compound & space group & system & functional & remark & surface formation energy [J/m²] \\
\hline
ordered Mg$_{0.5}$Cd$_{0.5}$Se & P3m1, no. 156 & (11-20) surface plane, 8.6 Å thick layer & DFT-LDA & doubtful: it includes the strain energy of another functional's geometry & 0.44 \\